Computed values

monoclinic BeCuGaS$_{3}$ (Cm)
functional: PBEsol
polycrystalline shear modulus in the Voigt-Reuss-Hill approximation: 44.95 GPa
Young's modulus (Voigt–Reuss–Hill average): 115.7 GPa
ν (Hill average): 0.287
longitudinal wave velocity of the polycrystalline aggregate: 6.189 km/s
polycrystalline transverse sound velocity: 3.383 km/s

rhombohedral CsYSeTe (R3m)
functional: PBEsol
polycrystalline shear modulus in the Voigt-Reuss-Hill approximation: 18.03 GPa
Young's modulus (Voigt–Reuss–Hill average): 45.72 GPa
single-crystal elastic constant C11: 55.43 GPa
single-crystal elastic constant C12: 20.63 GPa
single-crystal elastic constant C13: 19.02 GPa

monoclinic CoBiS$_{4}$ (C2/m)
functional: rVV10
polycrystalline shear modulus in the Voigt-Reuss-Hill approximation: 20.29 GPa
Young's modulus (Voigt–Reuss–Hill average): 53.43 GPa
ν (Hill average): 0.317

orthorhombic TiTaNbAl$_{9}$ (Fmm2)
functional: MACE-MPA-0 (machine-learned potential)
polycrystalline shear modulus in the Voigt-Reuss-Hill approximation: 106.2 GPa
Young's modulus (Voigt–Reuss–Hill average): 257.6 GPa
ν (Hill average): 0.213
longitudinal wave velocity of the polycrystalline aggregate: 7.582 km/s
polycrystalline transverse sound velocity: 4.576 km/s
Debye temperature derived from elastic moduli: 605.3 K